Calculations on SiGe (F-43m) with Sn replacing 3.12% of the Ge atoms (7.3×10²⁰ cm⁻³) (ordered-alloy model without spin-orbit coupling, periodic arrangement of neutral dopant atoms, undoped bulk r2SCAN cell dimensions) with TASK on r²SCAN geometries (remark: not checked against measurements) yield a number of free carriers per dopant atom in the host bands of 0.00. Calculations on ZnO (P63mc) with Ca on 2.78% of the Zn sites (1.2×10²¹ cm⁻³) (periodic array of neutral dopants, at the undoped r2SCAN lattice, no spin-orbit coupling) with TASK on r²SCAN geometries (remark: not checked against measurements) yield a number of free carriers per dopant atom in the host bands of 0.00. With LAK on r²SCAN geometries, we obtain for heavily bismuth-doped InAs (F-43m, 1.1×10²¹ dopant atoms/cm³ on 6.25% of the arsenic sites) (periodic dopant array, charge state q = 0, cell fixed to the undoped r2SCAN+rVV10 lattice, no SOC) (remark: not checked against measurements) a number of free carriers per dopant atom in the host bands of 0.00. Calculations on zinc-blende SiC (3C, F-43m) with 3.12% Al substitution on the C sublattice (1.5×10²¹ dopants/cm³) (periodic dopants in charge state q = 0, undoped lattice parameters from r2SCAN, w/o SOC) with LAK on r²SCAN geometries (remark: not checked against measurements; one dopant per cell can't show mixed charge states) yield a number of free carriers per dopant atom in the host bands of 0.00. With TASK on r²SCAN geometries, we obtain for ZnO (P63mc) with S on 2.78% of the O sites (1.2×10²¹ cm⁻³) (periodic array of neutral dopants, at the undoped r2SCAN lattice, no spin-orbit coupling) (remark: not checked against measurements) a number of free carriers per dopant atom in the host bands of 0.00. Calculations on heavily Ge-doped GaN (P6₃mc) at a doping level of 9.2×10²⁰ cm⁻³ (2.08% of N replaced) (periodic dopants in charge state q = 0, undoped lattice parameters from r2SCAN, w/o SOC) with DFT (r2SCAN) (remark: not checked against measurements; one dopant per cell can't show mixed charge states) yield a number of free carriers per dopant atom in the host bands of 0.00. Calculations on SiGe (F-43m) with C replacing 3.7% of the Ge atoms (8.7×10²⁰ cm⁻³) (ordered-alloy model without spin-orbit coupling, periodic arrangement of neutral dopant atoms, undoped bulk r2SCAN cell dimensions) with LAK on r²SCAN geometries (remark: not checked against measurements) yield a number of free carriers per dopant atom in the host bands of 0.00. With TASK on r²SCAN geometries, we obtain for the P42/mnm phase of SnO₂ containing 1.7×10²¹ hafnium atoms per cm³ in place of 6.25% of its tin atoms (periodic dopants in charge state q = 0, undoped lattice parameters from r2SCAN, w/o SOC) (remark: not checked against measurements) a number of free carriers per dopant atom in the host bands of 0.00. With TASK on r²SCAN geometries, we obtain for β-Ga₂O₃ (C2/m) containing Mo_Ga defects at 6.3×10²⁰ cm⁻³ (1.67% of all Ga sites) (neutral dopants periodically arranged on sites with 6-fold oxygen coordination, undoped lattice constants from r2SCAN, SOC omitted) (remark: not checked against measurements; one dopant per cell can't show mixed charge states) a number of free carriers per dopant atom in the host bands of 0.00. Calculations on zinc-blende SiC (3C, F-43m) with 6.25% Sn substitution on the C sublattice (3.0×10²¹ dopants/cm³) (periodic dopants in charge state q = 0, undoped lattice parameters from r2SCAN, w/o SOC) with LAK on r²SCAN geometries (remark: not checked against measurements) yield a number of free carriers per dopant atom in the host bands of 0.00. Calculations on Al-doped InGaZnO₄ (R3m, 4% of Ga sites, 4.9×10²⁰ cm⁻³) (gallium and zinc occupying different crystal layers, neutral dopant superlattice, r2SCAN cell parameters of the undoped host, SOC excluded) with DFT (r2SCAN) (remark: not checked against measurements) yield a number of free carriers per dopant atom in the host bands of 0.00. With TASK on r²SCAN geometries, we obtain for C-substituted Ge (Fd-3m, dopant site fraction 3.12%, dopant density 1.4×10²¹ cm⁻³) (periodic dopants in charge state q = 0, undoped lattice parameters from r2SCAN, w/o SOC, CB edge taken as Ec(L)) (remark: not checked against measurements) a number of free carriers per dopant atom in the host bands of 0.00. Calculations on β-Ga2O3 (C2/m) with In on 8.33% of the Ga sites (3.2×10²¹ cm⁻³) (periodic array of neutral dopants, site beside 6 O, at the undoped r2SCAN lattice, no spin-orbit coupling) with TASK on r²SCAN geometries (remark: not checked against measurements) yield a number of free carriers per dopant atom in the host bands of 0.00. With TASK on r²SCAN geometries, we obtain for SiGe (F-43m) with Pb replacing 3.12% of the Ge atoms (7.3×10²⁰ cm⁻³) (ordered-alloy model without spin-orbit coupling, periodic arrangement of neutral dopant atoms, undoped bulk r2SCAN cell dimensions) (remark: not checked against measurements) a number of free carriers per dopant atom in the host bands of 0.00. With LAK on r²SCAN geometries, we obtain for heavily nitrogen-doped SiGe (F-43m, 1.5×10²¹ dopant atoms/cm³ on 6.25% of the silicon sites) (ordered-alloy model without spin-orbit coupling, periodic arrangement of neutral dopant atoms, undoped bulk r2SCAN cell dimensions) (remark: not checked against measurements; one dopant per cell can't show mixed charge states) a number of free carriers per dopant atom in the host bands of 0.00. Calculations on In2O3 (Ia-3) with Tl on 3.12% of the In sites (9.5×10²⁰ cm⁻³) (periodic array of neutral dopants, site beside 6 O, at the undoped r2SCAN lattice, site symmetry 2, no spin-orbit coupling) with HSE06 on r²SCAN geometries (remark: not checked against measurements; another form is close in energy, and other methods may prefer it) yield a number of free carriers per dopant atom in the host bands of 0.00.